DFT results

atomic N adsorbed on chlorinated α-Al2O3(0001), with 5.1 terminal Cl and 5.1 bridging OH per nm², coverage 0.73 per nm², reacted: NHCl (with HCl from the surface, on Al) by rev-vdW-DF2//r2SCAN+rVV10 (remark: not checked against measurements; other products may be lower) -> ΔE_ads, reactive, from the gas phase (exothermic < 0) -2.35 eV
bare Si(111)-(2×2) with adatoms and rest atoms, with adsorbed ZrCl₄, coverage 0.65 per nm², reacted: split into ZrCl3 (on Si) and Cl (on Si), 1 Zr-Cl bond opened by RPBE-D3//r2SCAN+rVV10 (remark: the same calculation in r2SCAN+rVV10 missed its lab check; other products may be lower) -> ΔE_ads, reactive, from the gas phase (exothermic < 0) -1.46 eV
GaMe3 adsorbed on bare rutile GeO2(110), coverage 0.93 per nm², reacted: split into GaC2H6 (on O) and CH3 (on Ge), 1 Ga-C bond opened by RPBE-D3//r2SCAN+rVV10 (remark: not checked against measurements; depends on the slab's thickness; other products may be lower) -> ΔE_ads, reactive, from the gas phase (exothermic < 0) -2.40 eV
O₃ on unpassivated, bare Ni(100), coverage 1.04 per nm², reacted: split into 3 × O (on Ni), 2 O-O bonds opened by rev-vdW-DF2 (remark: the same calculation in r2SCAN+rVV10 missed its lab check; other products may be lower) -> ΔE_ads, reactive, from the gas phase (exothermic < 0) -8.70 eV
ClF₃ adsorbed on amine-functionalized monoclinic HfO₂(001) with bridging NH₂ and bridging OH at 3.8 and 3.8 per nm², respectively, coverage 0.95 per nm², reacted: split into FCl (unbound) and 2 × F (on Hf), 2 Cl-F bonds opened by HSE06-D3//r2SCAN+rVV10 (remark: not checked against measurements; the surface is metastable, as it has a lower form; other products may be lower) -> ΔE_ads, reactive, from the gas phase (exothermic < 0) -3.77 eV